Computed values

Hf$_{6}$Be$_{2}$PbSi$_{4}$Te$_{2}$ [Cmmm, orthorhombic] was studied in r²SCAN+rVV10, where its E$_{f}$ equals -0.7 eV atom⁻¹.

SrCaYTaO6 [P-1] was studied in r2SCAN, where its E$_{f}$ equals -3.5 eV atom⁻¹.

Ti$_{2}$WO$_{7}$ [C2/m, monoclinic] was studied in r2SCAN, where its E$_{f}$ equals -2.9 eV atom⁻¹.

CrTi$_{5}$N$_{6}$ [C2/m, monoclinic] was studied in r2SCAN, where its E$_{f}$ equals -1.7 eV atom⁻¹.